Calculated properties

Compound & Symmetry & Case & measured & Method & Result \\
\hline
corundum-type O₃V₂ & #167 & at 9 GPa & O3V2 (R-3c) at ambient pressure: ordered moment 1.2 μB (for V) & DFT (r2SCAN) & electronic density of states near the Fermi level (within about 0.2 eV) 0.542 states/eV per atom; spin polarization near EF 100 %; largest on-site spin moment 1.897 Bohr magnetons \\
CGa₂LaOs₂ & #123 & - & - & OFR2 & electronic density of states near the Fermi level (within about 0.2 eV) 0.518 states/eV per atom \\